formula	space group	theory	remark	result
orthorhombic TiTaSiGe	Pmm2	PET-OMat-S (machine-learned potential)	-	Voigt–Reuss–Hill shear modulus 51.89 GPa; polycrystalline Young's modulus (Hill) 138.7 GPa; isotropic Poisson ratio (VRH) 0.337; polycrystalline longitudinal sound velocity 4.990 km/s; polycrystalline transverse sound velocity 2.475 km/s; θD from elastic constants 327.2 K
orthorhombic TaNb3O8	Cmmm	GGA-PBEsol	-	largest Nb–ligand distance in the first coordination shell 2.077 angstrom
tetragonal BaSrF4	P4/mmm	GW (G₀W₀@PBE)	-	computed lowest direct bandgap 9.613 eV
trigonal NaInCl4	P3m1	LDA	doubtful	lowest optical phonon frequency at Γ (imaginary shown as negative) 62.60 cm⁻¹